{"compound": "LuPdAl", "space_group": "P-62m, hexagonal", "method": "RPBE", "remark": "not checked against measurements; the lattice has imaginary phonons at 295 K in one or more functionals", "Fermi surface area summed over both spins [Å⁻²]": 23.5, "mean Fermi velocity [×10⁵ m/s]": 5.25, "density of states at the Fermi level [states/(eV atom)]": 0.618}
{"compound": "NiAs-type rhodium monotelluride", "method": "DFT (PBEsol)", "remark": "not checked against measurements", "Fermi surface area summed over both spins [Å⁻²]": 31.3, "mean Fermi velocity [×10⁵ m/s]": 7.03, "density of states at the Fermi level [states/(eV atom)]": 0.577}
{"compound": "Li2RhGa", "space_group": "F-43m, cubic", "method": "DFT (r2SCAN)", "remark": "not checked against measurements", "Fermi surface area summed over both spins [Å⁻²]": 32.0, "mean Fermi velocity [×10⁵ m/s]": 8.72, "density of states at the Fermi level [states/(eV atom)]": 0.306}
{"compound": "half-Heusler MgPdSb", "space_group": "F-43m", "method": "DFT (PBEsol)", "remark": "not checked against measurements", "Fermi surface area summed over both spins [Å⁻²]": 27.0, "mean Fermi velocity [×10⁵ m/s]": 8.91, "density of states at the Fermi level [states/(eV atom)]": 0.409}